- Ir_3 on TiN(111) whose next N layer is fully replaced by O, most favorable stacked or standing-up configuration: r2SCAN+rVV10 (remark: an idealized termination) r_min(Ir-Ir) within the cluster 2.34 Å, closest contact with a surface O atom 2.02 Å, total Bader charge of the cluster 0.51 e, net spin magnetization of the cluster by Hirshfeld partitioning 2.9 μB, adhesion energy relative to the free cluster frozen in its supported geometry (positive = bound) 3.36 eV